formula	space group	case	functional	remark	surface energy [J/m2]
ThTc2Si2	I4/mmm	(001) surface	DFT-r2SCAN	-	1.5
(110) AgCuGa₂Te₂S₂ surface	#5	-	r2SCAN+rVV10	-	0.4
niobium manganese germanide NbMnGe	#189	(10-11) surface	DFT-r2SCAN	-	2.1
radium calcium fluoride RaCaF₄	#36	(021) surface	r2SCAN+rVV10	perhaps lowered by a distortion	0.6
Pr-In-Sn compound Pr₃In₂Sn₃	#63	(111) surface	DFT-r2SCAN	-	0.8
(101) CuAlGeTe₄ surface	#82	-	DFT-r2SCAN	may be polar	0.4
(001) strontium lanthanum gallate surface	#63	-	DFT-r2SCAN	-	1.1
promethium mercury sulfide Pm₄HgS₂	#194	(0001) surface	r2SCAN+rVV10	-	0.9
(0001) BaZn(BO₃)F surface	#174	-	r2SCAN+rVV10	may be polar	1.4
Zr-Ni-Ga compound ZrNi₃Ga₂	#194	(10-13) surface	DFT-r2SCAN	-	1.9
lanthanum magnesium silicide La₃Mg₄Si₄	#71	(100) surface	DFT-r2SCAN	-	1.1
thallium hafnium selenide TlHfSe₂	#164	(0001) surface	r2SCAN+rVV10	-	0.4